{"compound": "Ga3BP4", "space_group": "Amm2, #38", "method": "SCAN+rVV10", "volume [A^3/atom]": 18}
{"compound": "Ti2Sn2CaSr2BaO12", "space_group": "R3m, #160", "method": "r²SCAN", "volume [A^3/atom]": 13}
{"compound": "TiNb2Ba3O9", "space_group": "P-3m1, #164", "method": "MACE-MPA-0 (machine-learned potential)", "volume [A^3/atom]": 14}
{"compound": "HgK2GeSe4", "space_group": "I-42m, #121", "method": "PBEsol", "volume [A^3/atom]": 27}
{"compound": "Ag3PSe4", "space_group": "Pmn21, #31", "method": "PET-MAD-S 1.6 (machine-learned potential)", "volume [A^3/atom]": 24}
{"compound": "AlAs2GaN4", "space_group": "I-4, #82", "method": "r²SCAN", "volume [A^3/atom]": 13}
{"compound": "HfAg2S2Se", "space_group": "C2/m, #12", "system": "-2% strain applied along the [010] axis", "method": "HSE06", "volume [A^3/atom]": 23}
{"compound": "Zr5BSn3", "space_group": "P63/mcm", "system": "-0.5% uniaxial strain along [1-100]", "method": "r²SCAN", "volume [A^3/atom]": 20}
{"compound": "LaTiZr6", "space_group": "P-6m2", "method": "PBEsol", "volume [A^3/atom]": 23}
{"compound": "AgCaTeCl", "space_group": "R-3m, #166", "method": "r2SCAN+D3(BJ)", "volume [A^3/atom]": 26}
{"compound": "TaCo5Al4", "space_group": "P4/mmm", "system": "at 3 GPa", "method": "PET-OMat-S (machine-learned potential)", "volume [A^3/atom]": 12}
{"compound": "ReCoSe4", "space_group": "Cmmm, #65", "method": "LDA", "volume [A^3/atom]": 19}